Calculated properties

Within PBE, neutral Ag<sub>i</sub> in trechmannite (AgAsS<sub>2</sub>) (24-atom cell, from the pure elements) (remark: doubtful: it includes the strain energy of another functional's geometry) is found to have a formation energy of 1.21 eV.

Neutral B<sub>i</sub> in cubic Laves phase HfZn<sub>2</sub> (24-atom cell, Zn-rich) was studied in LDA (remark: doubtful: it includes the strain energy of another functional's geometry), where its formation energy equals 0.98 eV.

Neutral In<sub>P</sub> in ordered InP<sub>0.5</sub>As<sub>0.5</sub> (space group P-4m2, #115) (32-atom cell, from the pure elements) was studied in PET-MAD-S 1.6 (machine-learned potential), where its formation energy equals 2.42 eV.

Neutral V<sub>Se</sub> (site 1 of 2) in ordered GaSe<sub>0.5</sub>S<sub>0.5</sub> (space group P3m1, #156) (32-atom cell, from the pure elements) was studied in PBE+D4 (remark: doubtful: it includes the strain energy of another functional's geometry), where its formation energy equals 2.75 eV.